Simulation summary

crystal	symmetry	case	functional	result
SrV$_{3}$O$_{8}$(101) slab	C2/m	terminated by 2 O over 2 O and V	r2SCAN+U	atom-projected moment m of the V atoms closest to the surface 0.04 μB
SrCeI$_{4}$(010) slab	C2/c	terminated by 2 I over Sr	DFT (r2SCAN)	isotropic part of the surface stress tensor (positive for tension) 0.0 N/m